Simulation summary

formula  space group  case  functional  remark  result
2H-MoS2  P63/mmc  Cu on Mo's site  DFT-HSE06  this charge state isn't settled  shortest Cu–S bond length, q = -5 2.27 Å; Δr(Cu) from the lattice site, q = -5 0.49 Å
a-Si3N4 with an areal density of 4.3 per nm² for NH2 and 4.3 per nm² for NH  -  reaction Ru(tmm)(CO)3 → Ru(tmm)(CO)2* + CO (Ru(tmm)(CO)3 = tricarbonyl(trimethylenemethane)ruthenium) at a full inhibitor layer of benzotriazole (bound by benzotriazole + NH2* → C6H4N3* + NH3; 3.4 per nm²), less one molecule per cell,, lateral cell area: 1.16 nm²  optB88-vdW//r2SCAN+rVV10  not checked against measurements; its edge-sharing tetrahedra may be unusually reactive; one patch of a glass that a learned potential made; the slab has a lower form  ΔE_rxn (separated reactants → adsorbed products) 0.23 eV; overall energy change of reaction from isolated reactants to isolated products 0.43 eV